DFT results

Crystal & Space group & Case & Method & Remark & Result \\
\hline
hexagonal Ti$_{5}$Pb$_{3}$ & P6$_{3}$/mcm & -1.2% uniaxial strain along [0001] & PET-OMat-S (machine-learned potential) & - & ΔE vs. the undeformed cell 1.523 meV/atom; uniaxial tensile stress (negative in compression) -1.942 GPa \\
monoclinic C$_{6}$HF$_{5}$O & Cc & -2% uniaxial strain along [100] & r2SCAN+D3(BJ) & - & computed lowest direct band-gap energy E$_{dir}$ 3.329 eV \\
K2LiAg3V2O8 & P-4 & -1% biaxial strain in the (001) plane & GGA-PBEsol & doubtful & harmonic mean of the directional hole effective masses 1.738 mₑ \\
cubic TiTa$_{2}$Mo & Pm$\bar{3}$m & - & EAM (force field) & - & speed of sound (shear waves, polycrystal) 2.329 km/s; elastic Debye temperature θ$_{D}$ 300.9 K \\